compound  space group  theory  density [g/cm³]  mean distance to the nearest neighbour [Å]  lattice constant a [Å]  lattice constant b [Å]  lattice constant c [Å]  mean distance from Sn to its nearest neighbour [Å]
Sn₅CGe₄  #44  GGA-PBEsol  5.821  2.469  4.152  20.93  5.881  2.401